Calculated properties

When cubic Cu3Nd3Sb4 [I-43d, No. 220] is calculated with r2SCAN shifted to the HSE06 gap (remark: 4f levels left out), the refractive index at long wavelengths is 4.67, the electronic permittivity is 21.8, the refractive index at 589 nm is 5.04, the onset of direct absorption at 1 per μm is 0.73 eV, the theoretical onset above band gap is 0.27 eV and the onset of direct absorption at 10 per μm is 1.34 eV. When monoclinic Au6MnPt [C2/m, No. 12] is calculated with r²SCAN, the electrons per atom (filled shells, Mn 3d) is 5.4, the band centre from the Fermi level (filled shells, Mn 3d) is -3.60 eV, the electrons per atom (filled shells, Pt 5d) is 9.3, the band centre from the Fermi level (filled shells, Pt 5d) is -2.42 eV, the electrons per atom (filled shells, Au 5d) is 9.7 and the band centre from the Fermi level (filled shells, Au 5d) is -4.54 eV. When orthorhombic Ca2MnN4W [Pmn21, No. 31] is calculated with HSE, the theoretical least direct gap is 3.14 eV and the theoretical band gap with spin-orbit coupling is 3.02 eV. We ran r²SCAN on rhombohedral Pd2Sc3Zn7 [R-3m, No. 166] and found that its plasma frequency is 4.20 eV, its rms Fermi velocity is 4.14 ×10⁵ m/s, its resistivity times mean free path is 12.8 ×10⁻¹⁶ Ω m², its lowest plasma frequency is 4.12 eV, its highest plasma frequency is 4.35 eV and its resistivity times mean free path along best axis is 12.7 ×10⁻¹⁶ Ω m². When hexagonal BaCuMg [P-62m, No. 189] is calculated with r²SCAN, the permittivity at 633 nm (ε1) is -10 and the permittivity at 633 nm (ε2) is 13. When hexagonal AlMgS7Y3 [P63, No. 173] is calculated with HSE, the theoretical band gap is 3.5 eV. We ran r²SCAN on hexagonal Au2NiZn3Zr3 [P-62m, No. 189] and found that its interband ε2 (3 eV) is 13 and its interband ε2 (5 eV) is 8.5. We ran r²SCAN on monoclinic GePd3Sn2 [P21/m, No. 11] and found that its interband ε2 (3 eV) is 12 and its interband ε2 (5 eV) is 7.7. When ScHfZr4 [Immm] is calculated with r²SCAN, the states at the Fermi level per eV per atom of its element (Sc 3d) is 0.25, the states at the Fermi level per eV per atom of its element (Hf 5d) is 0.30 and the states at the Fermi level per eV per atom of its element (Zr 4d) is 0.52. When Cs2KCoF6 [Immm] is calculated with r2SCAN+U, the mean spins with what they induce (Co) is 4 μB. We ran r²SCAN on tetragonal AuRu3Sc4 [P4/mmm, No. 123] and found that its mean Bader charge (Sc) is 1.52 e, its mean Bader charge (Ru) is -1.51 e and its mean Bader charge (Au) is -1.57 e. We ran r²SCAN on orthorhombic CeIO9V2 [Pbcm, No. 57] and found that its electrons per atom (filled shells, I 5p) is 2.0, its band centre from the valence band top (filled shells, I 5p) is -7.50 eV, its electrons per atom (filled shells, O 2p) is 4.7 and its band centre from the valence band top (filled shells, O 2p) is -4.74 eV. When tetragonal GaLa2P3Rh4 [P-4m2, No. 115] is calculated with r²SCAN, the resistivity times mean free path along worst axis is 45.6 ×10⁻¹⁶ Ω m². When rhombohedral Cu2Ga2LaY2 [R-3m, No. 166] is calculated with r²SCAN (remark: metallic, and in good metals electrons carry most of the heat), the bulk over shear modulus is 1.76, the longitudinal sound speed is 4.24 km/s, the transverse sound speed is 2.41 km/s, the mean sound speed is 2.68 km/s, the Debye temperature is 281 K and the minimum lattice thermal conductivity is 0.63 W/(m K). When tetragonal AlIr5V4 [P4/mmm, No. 123] is calculated with r²SCAN, the states at Fermi level with spin-orbit coupling is 0.64 per eV per atom and the cohesive energy with spin-orbit coupling is 6.05 eV/atom. We ran r2SCAN+rVV10 on monoclinic Cl4F2K2Ta [C2/m, No. 12] and found that its nearest neighbours (Ta–F) is 1.91 Å, its nearest neighbours (Ta–Cl) is 2.44 Å and its nearest neighbours (K–F) is 2.95 Å. When monoclinic Au5Ca4Ge2 [P2/m, No. 10] is calculated with r²SCAN, the resistivity times mean free path along worst axis is 23.8 ×10⁻¹⁶ Ω m². When tetragonal Cu2GaTi3 [P4/mmm, No. 123] is calculated with r²SCAN, the nearest neighbours (Ti–Cu) is 2.69 Å and the nearest neighbours (Ga–Ga) is 2.79 Å. We ran r²SCAN on tetragonal Al3Mn4W [P4/mmm, No. 123] and found that its log moment slope with log volume is 1.25 and its hydrostatic bulk modulus is 142 GPa. When 119Sn Mössbauer spectroscopy of tetragonal GdSn2Zn [P4/nmm, No. 129] is calculated with r²SCAN, the mean isomer shift against CaSnO3 or SnO2 is 2.13 mm/s. When hexagonal GeRhZr [P-62m, No. 189] is calculated with r²SCAN, the formation energy is -0.9 eV/atom. When trigonal Ba3Bi6In2Sn [P-3m1, No. 164] is calculated with r2SCAN+rVV10, the bulk modulus is 30 GPa. When triclinic C5H12MnN2O9 [P-1, No. 2] is calculated with r2SCAN+U+rVV10, the nearest neighbours (H–O) is 0.97 Å, the nearest neighbours (N–H) is 1.04 Å, the nearest neighbours (H–C) is 1.08 Å, the nearest neighbours (C–O) is 1.25 Å, the nearest neighbours (N–N) is 1.32 Å and the nearest neighbours (N–C) is 1.35 Å. When rhombohedral BaCr2O8Rb2 [R-3m, No. 166] is calculated with r²SCAN, the shear modulus is 17.7 GPa, the Young's modulus is 46.2 GPa, the Poisson ratio is 0.31, the density is 4.16 g/cm³, the hydrostatic bulk modulus is 40.5 GPa and the universal anisotropy index is 0.31.